Calculated properties

According to PET-OMat-S (machine-learned potential), monoclinic HgSb₂S₂Cl₂ [C2/m] (remark: doubtful: it relaxed to a cell whose proportions differ from the given one's by over 8%) has a bulk modulus of 7 GPa.